LDA predicts that CaAlInO<sub>4</sub> (P2<sub>1</sub>/m, monoclinic) has an energy of mixing from CaAl2O4 and CaIn2O4 in the P21/m structure of 28.56 meV/atom.